Calculations on Te substituting for Br in PtCl2Br2 (P-1) (1 in 14) with HISS yield a calculated HOMO-LUMO energy gap ΔE_HL of 1.735 eV, a total magnetic moment per cell of 1 μB and a maximum local spin moment of 0.586 μB.

With HSE06, we obtain for orthorhombic Cl₂F₂PdRb₂ (Pmm2) a calculated HOMO-LUMO energy gap ΔE_HL of 3.497 eV.

With TASK, we obtain for Nb substituting for Ga in Ga2Te5 (I4/m) (25% Nb) a calculated HOMO-LUMO energy gap ΔE_HL of 0.169 eV.

With HSE06+D3(BJ), we obtain for neutral Ga on the Se site (site 3 of 3) in orthorhombic ordered In₀.₇₅Ga₀.₂₅Te₀.₂₅Se₀.₇₅ (Pmn2₁) (supercell of 32 atoms) a calculated HOMO-LUMO energy gap ΔE_HL of 0.000 eV and a maximum local spin moment of 0.196 μB.

With PBEsol, we obtain for Al substituting for Ga (next to 4 P) in In5Ga2P6As (R3m) (1 in 6) (remark: doubtful: it relaxed to a cell whose proportions differ from the given one's by over 8%) a calculated HOMO-LUMO energy gap ΔE_HL of 0.198 eV.

Calculations on In7NAs6 (R3m) with PBEsol (remark: doubtful: it relaxed to a cell whose proportions differ from the given one's by over 8%) yield a calculated HOMO-LUMO energy gap ΔE_HL of 0.000 eV.

Calculations on Ge substituting for In (next to 1 As and 3 Sb) in In3AlAs2Sb2 (R3m) (1 in 12) with HSE06 yield a calculated HOMO-LUMO energy gap ΔE_HL of 0.000 eV.

Calculations on a neutral F interstitial in trigonal BiF₆HgNa (P3) (supercell of 27 atoms) with PBEsol yield a calculated HOMO-LUMO energy gap ΔE_HL of 0.366 eV.

Calculations on As substituting for Te (site 5 of 5) in trigonal Cd₄Hg₂SeTe₅ (P3m1) (on 1 of 15 sublattice sites) with HSE06 yield a calculated HOMO-LUMO energy gap ΔE_HL of 0.000 eV.

With HSE06, we obtain for Ge substituting for As in trigonal AsIn₆P₄Sb (P3m1) (on 1 of 4 sublattice sites) a calculated HOMO-LUMO energy gap ΔE_HL of 0.000 eV.

With LDA, we obtain for cubic AlCuRu (F-43m) a calculated HOMO-LUMO energy gap ΔE_HL of 0.000 eV.

Calculations on a neutral missing O atom in monoclinic As₂Ba₂Mn₂O (C2/m) (supercell of 28 atoms) with PBEsol yield a calculated HOMO-LUMO energy gap ΔE_HL of 0.269 eV.